DFT results

Formula	Symmetry	Theory	Result
C₂₄H₂₆N₄O₁₄	P1̄, triclinic	r²SCAN+rVV10	electron density of states mass 9.8 m_e; effective density of conduction states at 300 K 7.6e+20 per cm³; distance to the next conduction band 0.01 eV; hole density of states mass 13 m_e; effective density of valence states at 300 K 1.1e+21 per cm³; distance to the next valence band 0.02 eV
manganese indium tin oxide MnIn₂SnO₆	R3̄, rhombohedral	r²SCAN+U	electron density of states mass 0.27 m_e; effective density of conduction states at 300 K 3.6e+18 per cm³; distance to the next conduction band of its spin 1.59 eV; hole mass 12 m_e; hole density of states mass 14 m_e; effective density of valence states at 300 K 1.3e+21 per cm³
(NO)(BrOF₄)	Pnma, orthorhombic	r²SCAN+rVV10	electron density of states mass 10 m_e; effective density of conduction states at 300 K 8.3e+20 per cm³; distance to the next conduction band 0.00 eV; hole mass 8.8 m_e; hole density of states mass 12 m_e; effective density of valence states at 300 K 1e+21 per cm³
Na2ZrSe2S	C2/m	r2SCAN	electron density of states mass 0.77 m_e; effective density of conduction states at 300 K 1.7e+19 per cm³; distance to the next conduction band 0.25 eV; hole mass 0.85 m_e; hole density of states mass 1.7 m_e; effective density of valence states at 300 K 5.4e+19 per cm³
strontium orthoborate	Pnnm, orthorhombic	r2SCAN	electron density of states mass 0.54 m_e; effective density of conduction states at 300 K 9.8e+18 per cm³; distance to the next conduction band 0.69 eV; hole mass 3.4 m_e; hole density of states mass 4.0 m_e; effective density of valence states at 300 K 2e+20 per cm³
tricalcium tungstate	C2/m, monoclinic	r2SCAN	electron density of states mass 2.0 m_e; effective density of conduction states at 300 K 7.1e+19 per cm³; distance to the next conduction band 0.30 eV; hole mass 7.0 m_e; hole density of states mass 17 m_e; effective density of valence states at 300 K 1.7e+21 per cm³
GaNH₂	P3m1, trigonal	r²SCAN+rVV10	electron density of states mass 0.31 m_e; effective density of conduction states at 300 K 4.3e+18 per cm³; distance to the next conduction band 4.85 eV; hole mass 1.2 m_e; hole density of states mass 5.1 m_e; effective density of valence states at 300 K 2.9e+20 per cm³
potassium lithium plutonium oxide KLi₂Pu₂O₇	C2/m, monoclinic	r2SCAN	electron density of states mass 7.0 m_e; effective density of conduction states at 300 K 4.6e+20 per cm³; distance to the next conduction band of its spin 0.18 eV; hole mass 4.1 m_e; hole density of states mass 5.6 m_e; effective density of valence states at 300 K 3.3e+20 per cm³